Calculated properties

Calculations on a Cu dopant on a Ga site in zinc-blende gallium(III) arsenide (net magnetization 1 μB (q = -1), 0 μB (q = -2)) with DD-r2SCAN (remark: from an extrapolated curve; such barriers missed their lab check, and real ones can be far lower) yield a classical hole-capture energy barrier from the crossing of the configuration-coordinate curves, initial charge -2 of 0.86 eV. With transition-state theory with Eckart tunneling on PW6B95-D3(BJ)//ωB97X-D3(BJ), we obtain for the gas-phase reaction HfI4 + Si(OH)(CH3)(OSiH3)2 → Hf(OSi(CH3)(OSiH3)2)I3 + HI (second reactant: a molecular model of a silanol beside a methyl; surface modeled: a low-k organosilicate) (remark: not checked against measurements; another of the model's groups binds in the highest saddle, which may lie too low; overstated, as the saddle lies below the reactants) a log₁₀ of the rate coefficient in cm³ molecule⁻¹ s⁻¹ at 100 °C in the high-pressure limit of -13.4, a log₁₀ of the rate coefficient in cm³ molecule⁻¹ s⁻¹ at 200 °C in the high-pressure limit of -14.2, a log₁₀ of the rate coefficient in cm³ molecule⁻¹ s⁻¹ at 300 °C in the high-pressure limit of -14.6 and a log₁₀ of the rate coefficient in cm³ molecule⁻¹ s⁻¹ at 400 °C in the high-pressure limit of -14.9.